DFT results

When the recoil ejection of SiF from the surface of Si(100)-(2×1) with F-saturated dimers (1 F on each dimer Si) (kick 25° from the outward normal at a random open azimuth to the group SiF as a whole, which has 3 Si-Si bonds to the surface and whose Si lies 1.51 Å below the highest atom, 1.18 nm² cell at 0 K, one trajectory after a recoil of 8.762 eV) is calculated with r2SCAN molecular dynamics, the outward z-displacement of SiF at time 10.4 fs is 0.55 Å, the outward z-displacement of SiF at time 20.09 fs is 1.00 Å, the outward z-displacement of SiF at time 33.67 fs is 1.51 Å, the outward z-displacement of SiF at time 52.88 fs is 2.07 Å, the outward z-displacement of SiF at time 70.94 fs is 2.51 Å and the outward z-displacement of SiF at time 95.08 fs is 3.00 Å.
When the recoil ejection of SiF from the surface of Si0.5Ge0.5(100)-(2×1), with one H on each dimer atom, then modified (H replaced by F: 1.6 per nm²) (kick along the outward normal to the group SiF as a whole, which has 3 Si-Ge bonds to the surface and whose Si lies 1.53 Å below the highest atom, 1.22 nm² cell at 0 K, one trajectory after a recoil of 7.469 eV) is calculated with r2SCAN molecular dynamics, the outward z-displacement of SiF at time 110.8 fs is 3.52 Å, the outward z-displacement of SiF at time 139.3 fs is 4.01 Å and the outward z-displacement of SiF at time 173.8 fs is 4.52 Å.